Calculated properties

* NaSrAs (sodium strontium arsenide) (P-62m, No. 189), bands: r2scan, direction: fastest, kelvin: 300, field: 100, length: 50: Monte Carlo on r²SCAN's valleys mean electron velocity over the first 50 nm of travel (E = 100 kV/cm) 2.21 10⁷ cm/s, μ<sub>e</sub> along the field (Monte Carlo) 400 cm²/(V s)
* AgIn<sub>2</sub>AsTe<sub>2</sub> (I-4m2, No. 119): r²SCAN, harmonic r2SCAN-calculated lowest optical vibrational frequency at Γ (minus sign for imaginary modes) 30 1/cm, highest optical phonon frequency at the Gamma point calculated with r2SCAN without LO/TO splitting 204 1/cm, min. cell-doubling phonon freq. (r2SCAN, imaginary as negative) 22 1/cm, largest-magnitude imaginary frequency in the r2SCAN phonon spectrum (shown as negative, 0 if none) 0 1/cm, maximum phonon energy ħω_max (r²SCAN) 213 1/cm, r²SCAN mean phonon frequency 114 1/cm